{"formula": "β-SiC", "case": "Pb_{C} defect, charge state +3, 3 unpaired electrons, free-carrier scattering neglected", "xc": "PBEsol (partly with r²SCAN force constants) + T-matrix and Boltzmann transport", "remark": "the same calculation in r2SCAN missed its lab check on dopants that give free carriers; the defect's scattering is probably a little low; leaves out scattering by the defect's spin or reorientation; from a small supercell, whose images affect the defect strongly", "n_defect for a 10% reduction in κL at 300 K [cm^-3]": 2.5e+18, "n_defect for a 50% reduction in κL at 300 K [cm^-3]": 3.3e+19}
{"formula": "C", "sg": "Fd-3m", "case": "interstitial Li, neutral, 1 unpaired electron", "xc": "PBEsol (partly with r²SCAN force constants) + T-matrix and Boltzmann transport", "remark": "the same calculation in r2SCAN missed its lab check; leaves out scattering by the defect's spin or reorientation; from a small supercell, whose images affect the defect strongly", "n_defect for a 10% reduction in κL at 300 K [cm^-3]": 3.9e+18, "n_defect for a 50% reduction in κL at 300 K [cm^-3]": 5.8e+19}
{"formula": "sphalerite ZnSe", "case": "Si_{Zn} defect, charge state +2, free-carrier scattering neglected", "xc": "r²SCAN + T-matrix and Boltzmann transport", "remark": "this method missed its lab check on dopants that give free carriers; the defect's scattering is probably a little low", "n_defect for a 10% reduction in κL at 300 K [cm^-3]": 2.7e+19, "n_defect for a 50% reduction in κL at 300 K [cm^-3]": 5e+20}
{"formula": "β-Ga2O3", "case": "Ir_{Ga} defect, Ga(oct) site, charge state 0, directional average", "xc": "HSE06 (partly with r²SCAN force constants) + T-matrix and Boltzmann transport", "remark": "the same calculation in r2SCAN missed its lab check", "n_defect for a 10% reduction in κL at 300 K [cm^-3]": 1.2e+20}
{"formula": "zinc-blende ZnTe", "case": "Sb_{Zn} defect, charge state +1, free-carrier scattering neglected", "xc": "PBEsol (partly with r²SCAN force constants) + T-matrix and Boltzmann transport", "remark": "the same calculation in r2SCAN missed its lab check on dopants that give free carriers; the defect's scattering is probably a little low; from a small supercell, whose images affect the defect strongly", "n_defect for a 10% reduction in κL at 300 K [cm^-3]": 7.8e+17, "n_defect for a 50% reduction in κL at 300 K [cm^-3]": 2.5e+19}
{"formula": "c-BAs", "case": "P_{i} defect, charge state +1, free-carrier scattering neglected", "xc": "HSE06 (partly with r²SCAN force constants) + T-matrix and Boltzmann transport", "remark": "the same calculation in r2SCAN missed its lab check on dopants that give free carriers; from a small supercell, whose images affect the defect strongly", "n_defect for a 10% reduction in κL at 300 K [cm^-3]": 3.3e+17, "n_defect for a 50% reduction in κL at 300 K [cm^-3]": 3.4e+18}
{"formula": "ZnInGaO4 (zinc indium gallium oxide)", "sg": "R3m, #160", "case": "Pt_{Ga} defect, orientation-averaged, ordered approximant, defect charge state q = -1 with Pt off-center, free-carrier scattering not included", "xc": "PBEsol (partly with r²SCAN force constants) + T-matrix and Boltzmann transport", "remark": "the same calculation in r2SCAN missed its lab check on dopants that give free carriers; the defect's scattering is probably a little low; the real, disordered material conducts heat much less well", "n_defect for a 10% reduction in κL at 300 K [cm^-3]": 1.8e+19, "n_defect for a 50% reduction in κL at 300 K [cm^-3]": 3.8e+20}
{"formula": "baddeleyite-type HfO2", "case": "As_{O} defect, 3-fold O site, q = +1, relaxed to an off-site As_i–V_O-like geometry, no phonon–carrier scattering, isotropic average", "xc": "HSE06 (partly with r²SCAN force constants) + T-matrix and Boltzmann transport", "remark": "the same calculation in r2SCAN missed its lab check on dopants that give free carriers; the defect's scattering is probably a little low; the host's anharmonic force constants fit less well than usual", "n_defect for a 10% reduction in κL at 300 K [cm^-3]": 2.2e+19, "n_defect for a 50% reduction in κL at 300 K [cm^-3]": 3.6e+20}